Calculations on C2H7N3S2 (P-1, no. 2) (at 3 GPa) with PBEsol+D3 (remark: doubtful: the cell may not be fully relaxed) yield an effective mass of electrons of 1.54 m0.

With rVV10, we obtain for 1T-platinum disulfide (P-3m1, no. 164) (+6.75% shear strain between [11-20] and [0001]) (remark: doubtful: the gap is so narrow that the bands may be inverted) an effective mass of electrons of 0.25 m0.

With HISS, we obtain for SnSi4O9 (C2, no. 5) (remark: doubtful) an effective mass of electrons of 1.30 m0.

Calculations on LuCsCl2Br2 (R3m, no. 160) (at 0.5 GPa) with DFT (r2SCAN) (remark: doubtful) yield an effective mass of electrons of 1.72 m0.

Calculations on Si3C4 (C2/m, no. 12) with DFT (PBEsol) yield an effective mass of electrons of 0.40 m0.

Calculations on C5FeSe5 (C2/c, no. 15) with DFT (r2SCAN) yield an effective mass of electrons of 3.13 m0.

Calculations on AlAsSe (P2_1/m, no. 11) with DFT (LDA) yield an effective mass of electrons of 0.27 m0.

When unstrained HgSe (zinc blende, F-43m) is measured, the electron mass is 0.03 m_e. Calculations on cinnabar-type mercury selenide (+3.6% shear strain between [11-20] and [1-100]) with DFT (LDA) yield an effective mass of electrons of 1.20 m0.

With DFT (LDA), we obtain for ordered CdS0.5Se0.5 (P3m1, no. 156) (+2.25% shear strain between [11-20] and [1-100]) an effective mass of electrons of 0.07 m0.

With HSE06+D3, we obtain for PN2Cl5 (P1, no. 1) (at 1.5 GPa) (remark: doubtful) an effective mass of electrons of 2.52 m0.

With DFT (PBEsol), we obtain for Lu4ZrSn3O14 (R-3m) (on the lattice of Lu4Sn3GeO14) an effective mass of electrons of 0.39 m0.

In experiments on SiO2 (amorphous), the electron mass is 0.5 m_e (film, tunnelling effective mass, thermally grown thin oxide, Fowler-Nordheim tunnelling). With WC, we obtain for alpha-cristobalite silica an effective mass of electrons of 0.54 m0.

With r2SCAN+D3(BJ), we obtain for C2H6N10O2 (P-1, no. 2) (at 1.5 GPa) (remark: doubtful: two programs disagree under rVV10) an effective mass of electrons of 3.17 m0.

Calculations on H4SnNBr3 (R3) with PBEsol+D3(BJ) (remark: doubtful: it relaxed to a cell whose proportions differ from the given one's by over 8%) yield an effective mass of electrons of 0.32 m0.

With TASK, we obtain for Ba2TlNbO6 (barium thallium niobium oxide) (R-3, no. 148) (+1.6% uniaxial strain along [0001]) an effective mass of electrons of 0.32 m0.

Calculations on Hf3S5Se (Cm, no. 8) (+2.25% shear strain between [010] and [100]) with r2SCAN+D3(BJ) (remark: doubtful) yield an effective mass of electrons of 0.59 m0.

Calculations on ScGeIO6 (P312) with mBJ (remark: doubtful: the cell's symmetry or starting geometry may have kept it from a lower structure) yield an effective mass of electrons of 0.79 m0.

With DFT (r2SCAN), we obtain for ordered Mg0.5Zn0.5O (C2/m, no. 12) (at 8 GPa) an effective mass of electrons of 0.31 m0.

Calculations on SnBrI (Pnma, no. 62) (+0.5% biaxial strain in the (001) plane) with DFT (LDA) yield an effective mass of electrons of 0.40 m0.

Calculations on KRb5Cu2Br4 (potassium rubidium copper bromide) (C2/m, no. 12) with DFT (LDA) yield an effective mass of electrons of 0.63 m0.

With vdW-DF-cx, we obtain for RuBi4Br2 (ruthenium bismuth bromide) (I4/m, no. 87) (remark: doubtful: the cell's symmetry or starting geometry may have kept it from a lower structure) an effective mass of electrons of 0.58 m0.

Calculations on Ga2Al4P3Sb3 (P-4m2) (-3.6% biaxial strain in the (001) plane) with HSE12s yield an effective mass of electrons of 0.27 m0.

With TPSS, we obtain for C20H16 (P-1, no. 2) (at 4.5 GPa) an effective mass of electrons of 3.30 m0.

With DFT (r2SCAN), we obtain for BiSO (I4/mmm) an effective mass of electrons of 0.34 m0.